Calculated properties

Within DFT-r2SCAN, VFe3B4 in P-4m2 is found to have a maximum atomic magnetic moment μ<sub>max</sub> of 2.18 μ_B, a magnetic polarization J of 1.09 T, an abs((N_↑ − N_↓)/(N_↑ + N_↓)) at E<sub>F</sub> of 36 % and a magnetic energy difference ΔE = E<sub>other</sub> − E<sub>FM</sub> (lowest-energy other order) of 6 meV per magnetic atom.
Gd<sub>13</sub>Sc<sub>3</sub>O<sub>24</sub> in R-3, rhombohedral was studied in DFT-HSE06, where its computed lowest direct bandgap equals 5.22 eV and its computed SOC-corrected band gap equals 5.19 eV.
CrTi<sub>5</sub>N<sub>6</sub> in C2/m, monoclinic was studied in DFT-r2SCAN, where its V/N equals 9.4 Å^3/atom.
Within the study of a defect (r2SCAN+rVV10, against HSE06's band edges), a C-for-N substitution (C<sub>N</sub>) in CdSiN<sub>2</sub> in Pna2<sub>1</sub>, orthorhombic is found to have an E<sub>form</sub> (mid-gap Fermi level, growth conditions favoring the defect) of 3.66 eV.
Within DFT-r2SCAN, Lu2Zn6Th2O6S7 in P-4m2 is found to have a ΔH<sub>f</sub> of -2.32 eV per atom.
Within DFT-r2SCAN, VAl<sub>4</sub> in P2<sub>1</sub>/m, monoclinic is found to have an energy relative to competing phases of 42 meV per atom, a cohesive energy of 4.04 eV per atom and a D(E<sub>F</sub>) of 0.21 per eV per atom.
MoOsIr<sub>2</sub> in P2/m, monoclinic was studied in DFT-r2SCAN, where its total magnetic moment per atom equals 0.00 μB/atom.
Cs<sub>2</sub>TeO<sub>4</sub> (caesium tellurate) in Pnma, orthorhombic was studied in DD-r2SCANH with spin-orbit coupling, where its computed energy gap equals 7.20 eV.
The (010) surface of Mo2N3 in Cmcm was studied in DFT-PBEsol, where its surface energy per unit area equals 1.68 J m⁻².
NiCoO<sub>2</sub> in R-3m, rhombohedral was studied in DFT-r2SCAN, where its V/N equals 9.2 Å^3/atom.
Co<sub>3</sub>Ge<sub>2</sub>As in Pnma, orthorhombic was studied in DFT-r2SCAN, where its total magnetic moment per atom equals 0.06 μB/atom.
Within r2SCAN+rVV10, the (102) surface of NiTe3 in Pnnm (no spin) is found to have a surface energy per unit area of 0.44 J m⁻².